Calculated properties

compound, case, functional, remark, result
(101) surface of α-cristobalite SiO2 with Si-CH3 groups at a coverage of 4.9 nm⁻², "surface Si atom (bonded to 3 O, and to F of the adsorbate; 2.3 Å below the adsorbate-free surface's top heavy atom) beside reacted XeF2 (split into CH3FXe (with CH3 from the slab, with no bond to the surface) and F (on Si)), coverage 0.61 per nm²", PBEsol ΔSCF on r²SCAN+rVV10 geometries, "its lab check passed, but had no case like this; other products may be lower", "E_B(Si 2p3/2) (adsorbate-free surface E_vac = 0, calibrated to one experimental line) 107.89 eV; Si 2p3/2 binding energy shift relative to the substrate peak 0.67 eV"
a-InGaZnO4 at a low density of 5.53 g/cm³, "O atom (neighbours Ga at 1.89 Å (which has 4 O), In at 2.10 Å (5 O), In at 2.11 Å (6 O)), defect-free, quenched sample 2, 1 eV broadening, energy scale calibrated to ZnO's measured peak", r²SCAN with a full core hole, such values missed their lab check; a learned potential made the glass, "X-ray absorption onset E_onset at the O K edge (0.25 Mb criterion) 531.92 eV; O K-edge XAS intensity-weighted average energy (IWAE, 528–548 eV) 538.31 eV; 1st peak energy in O K-XANES (of 3 peaks) 533.4 eV; O K-edge photoabsorption peak location (no. 2 of 3) 536.9 eV; E_peak (O K-edge absorption, peak 3 of 3) 539.4 eV"